First-principles data

At the r²SCAN level, KCr3S5 (space group C2/m) shows a Cr–S nearest-neighbor distance of 2.34 Å and a K–S nearest-neighbor distance of 3.19 Å.
At the r²SCAN level, ordered Ga0.5Al0.5F3 (space group No. 148) shows an Al–F nearest-neighbor distance of 1.81 Å and a Ga–F nearest-neighbor distance of 1.89 Å.
According to r²SCAN, cryolite (Na3AlF6) has an Al–F nearest-neighbor distance of 1.81 Å and a Na–F nearest-neighbor distance of 2.21 Å.
According to r²SCAN, Ca2ZrTiGe2O10 (space group P-1) has a Ge–O nearest-neighbor distance of 1.74 Å, a Ti–O nearest-neighbor distance of 1.87 Å, a Zr–O nearest-neighbor distance of 2.04 Å and a Ca–O nearest-neighbor distance of 2.29 Å.
At the r2SCAN+rVV10 level, RbLaS2 (space group No. 166) shows a La–S nearest-neighbor distance of 2.91 Å and a Rb–S nearest-neighbor distance of 3.36 Å.
According to r²SCAN, Cs2Li3GaO4 (space group No. 72) has a Ga–O nearest-neighbor distance of 1.87 Å, a Li–O nearest-neighbor distance of 1.98 Å and a Cs–O nearest-neighbor distance of 3.22 Å.
At the r²SCAN level, Ba2Cu2CoO2S2 (space group No. 139) shows a Co–O nearest-neighbor distance of 2.00 Å, a Cu–S nearest-neighbor distance of 2.41 Å and a Ba–O nearest-neighbor distance of 2.74 Å.
At the r²SCAN level, Sr3CdIrO6 (space group No. 167) shows an Ir–O nearest-neighbor distance of 2.03 Å, a Cd–O nearest-neighbor distance of 2.34 Å and a Sr–O nearest-neighbor distance of 2.54 Å.